Calculated properties

Task: estimate the r2SCAN meta-GGA result for the recoil ejection of SiF from the surface of initially bare Si(100), with buckled dimers (p(2×2)), then modified (added HF: 1.7 per nm²) (kick along the outward normal to the group SiF as a whole, which has 3 Si-Si bonds to the surface and whose Si lies 1.50 Å below the highest atom, 1.18 nm² cell at 0 K) (remark: Bader's method divides the host's own bonds unreliably).
Answer: q(Si) of the kicked atom (Bader partitioning, before recoil) 0.82 e and mean Bader charge on the bonded Si neighbors before the kick 0.18 e